DFT (PBE) predicts that the (110) surface of Hf₂RuNi (space group Fm3̄m) (slab thickness = 11.4 Å) has an E_surf of 1.71 J m-2.